Calculated properties

crystal & symmetry & case & theory & remark & average electron effective mass [m_e] \\
\hline
ordered W$_{0.25}$Mo$_{0.75}$S$_2$ & Cm & two-dimensional crystal, 2 layers thick & PBE+D3(BJ) & - & 0.90 \\
ordered WSe$_{1.5}$Te$_{0.5}$ & Pmn2$_1$ & two-dimensional crystal, 1-layer-thick film & rev-vdW-DF2 & doubtful & 0.49 \\